Simulation summary

r2SCAN meta-GGA gives ε-FeSi-type NiSi ((001) in-plane biaxial strain of -3%) a lowest ω_opt(Γ) (< 0 if imaginary) of 95.01 cm-1.